Computed values

HSE06 ΔSCF on r2SCAN geometries predicts that a nitrogen vacancy defect in 2H-AlN (charge -1, atom: Al with 3 N at 1.90 to 1.94 Å, 1.9 Å from the defect) (remark: such values missed their lab check, which had only other elements; the ground state's spin is unsure) has a ΔE_B(Al 2p) relative to the perfect crystal of -1.27 eV. r2SCAN ΔSCF gives a complex of the hydrogen interstitial and a carbon-on-aluminum substitution in alpha-Al2O3 (charge 0, atom: Al with 6 O at 1.77 to 2.23 Å, 2.7 Å from the defect) (remark: such values missed their lab check, which had only other elements) a ΔE_B(Al 2p) relative to the perfect crystal of 0.00 eV, an Al 2p initial-state CLS vs. defect-free bulk of -0.01 eV and a final-state contribution to the Al 2p core-level shift relative to the perfect crystal of 0.01 eV.